Calculated properties

Task: estimate the r²SCAN result for Ba2BiNbO6 (space group P4/mmm).
Answer: energy of formation -2.55 eV/atom

Q: What does GGA-PBE give for trigonal LaO3Y (space group P3m1, No. 156)?
A: The energy of formation is -3.42 eV/atom.

Q: What does PET-OMat-S (machine-learned potential) give for tetragonal AgGeMn (space group I4/mmm, No. 139)?
A: The energy of formation is 0.16 eV/atom.

Task: estimate the MACE-MPA-0 (machine-learned potential) result for rhombohedral Hg2Mg2S3Se (space group R3m, No. 160).
Answer: energy of formation -0.74 eV/atom

Task: estimate the GGA-PBEsol result for tetragonal O9SnSr3Ti2 (space group P4/mmm, No. 123).
Answer: energy of formation -2.88 eV/atom

Task: estimate the SevenNet-l3i5 (machine-learned potential) result for Mn3Ni3AsP2 (space group P-6) (remark: not the ground state).
Answer: energy of formation -0.50 eV/atom

Q: What does WC give for monoclinic GeNi2Si (space group P2_1/c, No. 14)?
A: The energy of formation is -0.44 eV/atom.

Q: What does r²SCAN give for hexagonal C3Si2Sn (space group P6_3mc, No. 186)?
A: The energy of formation is 0.16 eV/atom.

Task: estimate the GGA-PBE result for RuPtO4 (space group Cmmm) (remark: doubtful: it includes the strain energy of another functional's geometry).
Answer: energy of formation -0.70 eV/atom

Task: estimate the SevenNet-l3i5 (machine-learned potential) result for rhombohedral C3Li2Sn2 (space group R3m, No. 160).
Answer: energy of formation 0.78 eV/atom

Q: What does r²SCAN give for orthorhombic AuGa (space group Cmmm, No. 65)?
A: The energy of formation is -0.09 eV/atom.

Q: What does GGA-PBEsol give for hexagonal antiperovskite Ba3NSb?
A: The energy of formation is -0.96 eV/atom.

Task: estimate the PET-OMAD-S (machine-learned potential) result for hexagonal La2Sc2Si3 (space group P-6m2, No. 187).
Answer: energy of formation -0.35 eV/atom

Task: estimate the GGA-PBE result for a free-standing 2D crystal of GeI4Sn.
Answer: energy of formation -0.57 eV/atom

Q: What does PBE+U give for tetragonal CrCuF8Na4 (space group P4/mmm, No. 123)?
A: The energy of formation is -2.65 eV/atom.

Q: What does PET-OMat-S (machine-learned potential) give for rhombohedral lithium indium ditelluride (space group R3m, No. 160)?
A: The energy of formation is -0.59 eV/atom.